Calculated properties

formula	case	method	remark	C_Q (e²qQ/h) of ⁶⁷Zn [MHz]	asymmetry parameter of the nuclear quadrupole interaction
amorphous InGaZnO4 of low density (4.75 g/cm³)	Zn atom (bonded to 4 O at 1.90 to 2.12 Å), defect-free, quenched sample 8	DFT-r2SCAN	such values missed their lab check; a learned potential made the glass	18.7	0.77